{"formula": "Si (001) (2×1 phase, H-capped elsewhere)", "case": "band of the antisymmetric Si-H stretch of SiH3 bonded to Ge (2 modes per cell) at the reacting site after the step SiH3Cl(g) → SiH3* + Cl* (at neighbouring atoms of two dimers in one row (bare Ge and bare Ge)), in-plane cell area of 2.4 nm²", "xc": "r2SCAN+rVV10", "remark": "the product may have lower forms", "intensity-weighted centroid of the harmonic frequencies [1/cm]": 2228, "ν_anh (Morse estimate) [1/cm]": 2152, "harmonic frequency with H replaced by D [1/cm]": 1610}
{"formula": "quartz (silicon dioxide)", "sg": "#154", "case": "C-Li pair (C_{Si}–Li_{i}), charge +1, C2 symmetry, local vibrational mode: the 2nd highest of 3, in a phonon gap", "xc": "r2SCAN meta-GGA", "remark": "its lab check passed, but had no case like this", "harmonic vibrational frequency [1/cm]": 948, "harmonic frequency with ¹³C substituted for ¹²C at the defect C atom [1/cm]": 940}